Crystal	System	Functional	Remark	Result
SiH4 adsorbed on Ir(211) precovered with 12.8 F per nm²	1.09 nm² cell	RPBE//rev-vdW-DF2	the same calculation in rev-vdW-DF2 missed its lab check on clean surfaces; the layer rearranges into a higher form than its reference, and a lower one may exist; a pose with a barely broken bond is lower; an adsorbed state may be short-lived; it may split as it lands	adsorption energy, with more negative values meaning stronger binding 0.64 eV
RuO4 on an aminated monoclinic HfO2(001) slab with 3.8 bridging NH2 and 3.8 bridging OH per nm²	molecularly adsorbed at 0.95 per nm²	HSE06-D3//r2SCAN+rVV10	not checked against measurements; the surface is metastable, as it has a lower form	Ead (negative values indicate attraction to the surface) -0.68 eV
O3 adsorbed on Ru(0001) precovered with 2.0 tmm per nm²	1.02 nm² cell, tmm: trimethylenemethane	rev-vdW-DF2	this method missed its lab check on clean surfaces; an adsorbed state may be short-lived; it may split as it lands	adsorption energy, with more negative values meaning stronger binding -3.19 eV
MoO2I2 adsorbed on Mo(110) precovered with 14.3 Zn per nm²	1.12 nm² cell	r2SCAN+rVV10//rev-vdW-DF2	the same calculation in rev-vdW-DF2 missed its lab check on clean surfaces; an adsorbed state may be short-lived; it may split as it lands	adsorption energy, with more negative values meaning stronger binding -2.21 eV; change in adsorption energy relative to the clean surface (positive = weaker binding) 4.79 eV
H2O on EtCp-precovered Rh(111) (1.9 EtCp/nm²)	cell cross-section 1.57 nm^2	optB88-vdW//rev-vdW-DF2	the same calculation in rev-vdW-DF2 missed its lab check on clean surfaces	adsorption energy, with more negative values meaning stronger binding -0.49 eV